Q: What does r²SCAN+rVV10 on rescaled rev-vdW-DF2 geometries give for outward diffusion of C at the stepped Rh(211) surface (1.4 C atoms/nm², from its most stable site up to 2.15 Å deep to that on the surface) (remark: the same calculation in rev-vdW-DF2 missed its lab check; the slab may have a lower magnetic state)?
A: The overall barrier (without zero-point energy) is 0.79 eV.

Task: estimate the RPBE//r²SCAN+rVV10 result for the ligand transfer F* + SnCl4 → Cl* + SnFCl3, which hands Cl to a top Ga atom (originally bonded to 3 F and 2 O) on fluorinated β-Ga₂O₃ (010) surface with an F coverage of 11.6 nm⁻² (surface area of 1.37 nm² per cell) (remark: r2SCAN+rVV10 missed its lab check on barriers; a higher saddle may lie on the way; a lower path may exist; a more strongly bound state lies off this path; the barrier may be largely the molecule's release from another site; the surface is metastable, as it has a lower form).
Answer: overall barrier (largest rise from any state to a later one, desorption included) 0.92 eV

Task: estimate the RPBE//r²SCAN+rVV10 result for the etch step (*Ge)(*GeH)2Ge• + Br2(g) → (*Ge)(*GeH)2GeBr + Br(g) (the dangling bond taking Br from Br2) on hydrogen-terminated germanium (110) with one Ge-H bond per top-layer atom (simulation cell of 1.36 nm²) (remark: r2SCAN+rVV10 missed its lab check on barriers; no saddle was found; semilocal DFT tends to lower or remove radicals' barriers; the barrier from the intact adsorbed state is unknown).
Answer: overall barrier (largest rise from any state to a later one, desorption included) 0.46 eV